Formula	Symmetry	System	Functional	Remark	Result
hydrogenated amorphous silicon carbide (SiC:H) with 42% H (modelled as Si40C44H60)	-	reaction Si-Si + HF → Si-F + H-Si of one molecule with one Si-Si bond, at one 2.48 Å bond picked as typical, with the attacked Si bonded to 3 C and 1 Si, and the leaving Si to 3 C and 1 Si at angles of 99°, 107° and 110° to the bond, at the transition state	r2SCAN+rVV10	the glass is a bond-switching model; other bonds change too; the highest of 2 saddles	imaginary wavenumber ν̃‡ with the spectator glass atoms fixed 207 cm⁻¹; interatomic distance between the attacked and leaving silicon atoms 2.79 Å; d(Si–F) between the attacked atom and the F from the molecule 2.85 Å; F(molecule)–H(transferred) distance 1.10 Å; leaving Si–transferred H separation 1.88 Å
Pt(acac)2 adsorbed on Si-terminated PtSi(011) (axes b < a < c)	-	acac: acetylacetonate	rev-vdW-DF2	-	ΔE_ZPE,ads -0.05 eV; q_Bader(ads) -0.79 e; work function shift on adsorption at 1 adsorbate per 1.58 nm² -1.30 eV; maximum harmonic vibrational wavenumber of the adsorbate 3109 cm⁻¹
P6_3mc GaN with a substitutional Be_Ga concentration of 6.1×10²⁰ cm⁻³ (1.39% of Ga sites)	-	periodically repeated neutral dopants, lattice constants fixed at the undoped r2SCAN values, no SOC	DFT-r2SCAN	the same calculation in HSE06 missed its lab check	theoretical dopant-induced band-gap change ΔE_g between host-derived band edges -0.009 eV
gas-phase fragmentation of the NiPr⁻ anion to H⁻ and neutral (CH₃)₂CN	-	parent molecule: isopropylnitrene	ωB97M-V//ωB97X-D3(BJ)	not checked against measurements	dissociation energy D_0 0.64 eV
polar-oriented GaN with Si₃N₄ overlayers	-	N atom (bonded to 2 Si at 1.77 to 1.80 Å and 1 Ga at 1.99 Å; 2.7 Å from the defect's centre; 1.3 Å into the amorphous Si3N4 from the interface at the Ga face (0001) of GaN) at an N vacancy (charge +1; 1.5 Å into the amorphous Si3N4 from the interface at the Ga face (0001) of GaN) in a stack	HSE06 ΔSCF	atoms' shifts narrowly missed their lab check; one small model of the interface; a bond of the stack has broken; includes this model's interface dipole	ΔE_B(N 1s) with respect to the mean E_B inside the GaN without the defect 0.14 eV
single Mo adatom on the Cu(100) surface alloy with 25 at.% Ge in the outermost layer	-	-	transition-state theory on RPBE with r2SCAN+rVV10's prefactor	not checked against measurements; the adatom is metastable, as it's lower once it enters or rearranges the surface; the added element's arrangement is assumed; the prefactor is assumed, and may be tenfold off	site-exchange rate per path with a top-layer atom, 25 °C 1.1e+08 s⁻¹; site-exchange rate per path with a top-layer atom, 100 °C 8.7e+08 s⁻¹; site-exchange rate per path with a top-layer atom, 250 °C 9.1e+09 s⁻¹; site-exchange rate per path with a top-layer atom, 400 °C 3.4e+10 s⁻¹
aqueous Ge(OH)₃-SiH₃ + F⁻ reaction (Ge–Si cleavage, SiGe cluster model)	-	microsolvated by 3 extra waters, 1 mol/L etchant, associative route	PBE0-D3(BJ)/SMD//B3LYP-D4	this method missed its lab check; ωB97M-V's barriers for Ge and SiGe are far above those from measured etch rates	Gibbs free energy barrier at 25 °C (largest rise from the reactants or any preceding minimum) 138.1 kJ/mol; base-10 logarithm of the per-bond Eyring rate in s⁻¹ at 25 °C and an etchant concentration of 1 mol L⁻¹ -11.4
silicon (100)-(2×1) with a single hydrogen on each dimer atom	-	etch step (*Si)2(*SiH)SiH + NH3(g) → (*Si)2SiH(NH2) + *SiH2 (NH3 breaking the Si-Si dimer bond), surface area of 1.18 nm² per cell	r2SCAN+rVV10	this method missed its lab check on barriers	ΔE‡ relative to the adsorbed state 0.99 eV; transition-state energy vs. reactants at infinite separation 0.77 eV; reverse activation barrier, E_a,rev 1.12 eV; overall activation barrier (maximum energy increase from any state to a subsequent one) 0.99 eV
the gas-phase dissociation W(CO)2(NO)⁻ → W(CO)2⁻ + NO	-	-	ωB97M-V//ωB97X-D3(BJ)	not checked against measurements; a ground state's spin is unsure; spin-contaminated	dissociation energy D_0 3.22 eV
reaction CuI(g) + e⁻ → Cu⁺(g) + I⁻(g) + e⁻	-	-	PBE0-D3(BJ)//ωB97X-D3(BJ)	not checked against measurements	thermochemical threshold E_th(0 K) 7.78 eV
a-InGaZnO₄ at a low density of 5.53 g/cm³	-	O atom (bonded to 2 In and 1 Zn; 4.00 Å from the defect) at an O vacancy holding two H (charge +2; as one H on metal and a hydroxyl; the missing O was bonded to 4 In; nearest metals In at 2.3 Å, In at 2.3 Å, In at 2.3 Å, In at 2.6 Å and Ga at 3.6 Å)	DFT-r2SCAN	not checked against measurements; a learned potential made the glass; without the cell's charged background, about 0.2 eV higher per unit of positive charge; with the core hole its sign may differ	initial-state oxygen 1s core-electron binding energy minus its mean value in the film without defects 0.01 eV; O 1s BE shift (initial state only, same atom, defective minus pristine) 0.20 eV
parallel-aligned van der Waals bilayer of SnSe₂ atop GaSe undergoing the AbbA BcA to AbbA CaB sliding transition	-	stacking written from the bottom layer up, anion sites capitalized, lattice mismatch fully accommodated by strain	DFT (LDA)	not checked against measurements; the LDA lacks long-range dispersion	interlayer binding energy (in AbbA BcA stacking) 10.41 meV/Å²
amorphous In₂O₃	-	O atom (bonded to 3 In; 3.75 Å from the defect) at interstitial H (charge -1; as H on metal; nearest metals In at 1.8 Å, In at 1.9 Å, In at 2.8 Å, In at 2.9 Å and In at 3.5 Å)	HSE06 on r2SCAN geometries	such values missed their lab check; a learned potential made the glass; usually not the lowest form at this charge	C_Q (e²qQ/h) of ¹⁷O 4.69 MHz
TaNI2 adsorbed on N-terminated ε-TaN(10-11)	-	-	r2SCAN+rVV10//rev-vdW-DF2	the same calculation in rev-vdW-DF2 missed its lab check; some starts fell apart, so it may be short-lived	ΔE_form (ref. Ta(s), HI(g), NH₃(g), H₂(g)) -5.94 eV
4H-SiC	P63mc	Mn on Si's site, 4H polytype, charge -2, spin 5/2, on the hexagonal site of Si, about C3v symmetry, nucleus: C with 4 Si at 1.86 to 1.90 Å, 4.78 Å from the atom with the most spin, mean of 9 alike	PBEsol on HSE06 geometries	-	¹³C Fermi contact term a 2.85 MHz; b(¹³C) (where A∥ = a + 2b) 0.39 MHz; Voronoi spin population of the atom 0.013 electrons
Al(CH₃)* on Al-terminated Al₃Ta(110)	-	-	RPBE//rev-vdW-DF2	the same calculation in rev-vdW-DF2 missed its lab check	formation energy (reference species: Al(s), CH₄(g), H₂(g)) 0.87 eV